rev-vdW-DF2 run on Sc2Rh2TeS in P-4m2 (remark: doubtful: it includes the strain energy of another functional's geometry) finished: mixing enthalpy with respect to F-43m ScRhTe and F-43m ScRhS = 54.09 meV/atom